We ran HSE06 on tetragonal ZrZnGa2 (P4/mmm) and found that its lowest ω_opt(Γ) (< 0 if imaginary) is 128.5 cm⁻¹. When trigonal HgAlSBr (P3m1) (constrained to the HgAlSCl lattice) is calculated with r²SCAN+D3(BJ), the lowest ω_opt(Γ) (< 0 if imaginary) is 24.37 cm⁻¹. We ran PBEsol on trigonal Ga2AlP2Sb (P3m1) (P = 1.5 GPa) and found that its lowest ω_opt(Γ) (< 0 if imaginary) is 48.14 cm⁻¹, its direction-averaged lattice contribution to the thermal conductivity at 300 K is 19.02 W m-1 K-1, its lattice thermal conductivity κ⊥ (normal to c) at 300 K is 22.32 W m-1 K-1, its c-axis lattice thermal conductivity at 300 K is 12.44 W m-1 K-1 and its orientation-averaged phonon thermal conductivity at 300 K for isotopically pure material is 19.36 W m-1 K-1. We ran PBEsol on orthorhombic BaCaIr2Ge6 (Amm2) (P = 3 GPa) and found that its lowest ω_opt(Γ) (< 0 if imaginary) is 78.79 cm⁻¹.